First-principles data

Calculations on monoclinic O24 Ti7 Zr5 in Pc, no. 7 with DFT (r2SCAN) yield a G-modulus of 70.1 GPa, a Young modulus of 186 GPa, a ν of 0.32, a mass density of 5.05 g cm⁻³, a bulk modulus of elasticity of 161 GPa and an A^U of 1.3. With DFT (r2SCAN), we obtain for tetragonal Fe4 V15 W1 in P4/mmm, no. 123 an E_f of -0.1 eV per atom. With DFT (r2SCAN), we obtain for orthorhombic Mg5 Mo1 Rh6 in Immm, no. 71 a CIE L* of 82, a CIE 1976 a* coordinate of -1, a b* of -1 and a CIELAB chroma C* of 2. With r²SCAN+rVV10, we obtain for monoclinic F5 Ga1 In2 in C2/c, no. 15 a number of 4p electrons per gallium atom in filled states of 0.6, a band center ε_4p − E_VBM of occupied Ga states of -6.20 eV, a number of 2p electrons per fluorine atom in filled states of 5.5 and a band center ε_2p − E_VBM of occupied F states of -4.90 eV. Calculations on orthorhombic B6 Co2 Mg1 in Immm, no. 71 with DFT (r2SCAN) yield a principal EFG component V_zz at the Mg site of 1.35 ×10²¹ V/m², an electric field gradient asymmetry η at the magnesium nucleus of 0.44, a size of the Mg NMR quadrupolar coupling C_Q of 6.51 MHz, a highest Mg NQR frequency of 1.89 MHz, a principal EFG component V_zz at the Co site of 2.64 ×10²¹ V/m² and an electric field gradient asymmetry η at the cobalt nucleus of 0.94. With r²SCAN+rVV10, we obtain for orthorhombic Ag5 Te4 Tl1 in Immm, no. 71 an occupied Te 5s band centre relative to E_F of -11.43 eV, a number of 5p electrons per tellurium atom in filled states of 4.6 and an occupied Te 5p band centre relative to E_F of -2.79 eV. With r²SCAN+rVV10, we obtain for C8H20AgBiI5N in P-1 an effective mass of electrons of 3.10 mₑ. With r²SCAN+U, we obtain for tetragonal Cd2 Co1 F6 in P4₂/mnm, no. 136 a Curie-Weiss temperature θ_CW of -1.3 K.